DFT results

Formula, Case, Method, Remark, Initial-state Zn 1s core-level binding energy shift relative to the Zn average in the defect-free film [eV], Initial-state chemical shift of the Zn 1s XPS binding energy from the same atom's defect-free value [eV]
am-InGaZnO4, "Zn atom (bonded to 4 O; 3.21 Å from the defect) at an O vacancy holding one H (charge -1; as H on metal; the missing O was bonded to 1 Ga and 2 Zn; nearest metals Ga at 1.7 Å, Zn at 1.9 Å, Zn at 2.1 Å, Ga at 3.2 Å and Ga at 3.6 Å)", r²SCAN, "not checked against measurements; a learned potential made the glass; it may ionize in a larger cell; metals trap two of the electrons, and in HSE06 such forms are almost never as stable as charge +1; without the cell's charged background, about 0.2 eV higher per unit of positive charge; with the core hole its sign may differ", -0.19, -0.07